DFT results

r²SCAN run on tetragonal Tc2TiBa3O9 (space group No. 123) finished: formation energy = -2.75 eV/atom
r²SCAN+rVV10 run on tetragonal FeMnCuTl2S4 (space group No. 93) finished: lead of parallel spins over the best other order = -312 meV per magnetic atom
PBE run on cubic AlBaLiF6 (space group No. 216) finished: density = 3.83 g/cm³, energy above competing phases = 37 meV/atom, cohesive energy = 5.08 eV/atom
r²SCAN+rVV10 run on rhombohedral Zr2ThTe6 (space group No. 148) finished: formation energy = -1.13 eV/atom
r²SCAN run on TiBe5 (space group P6/mmm) finished: density = 2.73 g/cm³, states at Fermi level = 0.32 per eV per atom
r²SCAN run on CdTc2O4 (space group Fd-3m) finished: largest atomic moment = 1.31 μB, magnetisation = 0.53 T, size of the spin polarisation at Fermi level = 98 %, lead of parallel spins over the best other order = 42 meV per magnetic atom
r²SCAN run on NaAgF4 (space group I4/mcm) finished: density = 4.35 g/cm³, energy above competing phases = -87 meV/atom, cohesive energy = 3.13 eV/atom; vs measured: density 4.23 g/cm³ (KBrF4 type, powder, X-ray density)
G0W0 with the Wannier-Mott model (from r²SCAN) run on rhombohedral Mg2K3PCl4 (space group No. 166) finished: energy of the lowest direct exciton by G0W0 and the Bethe-Salpeter equation = 4.06 eV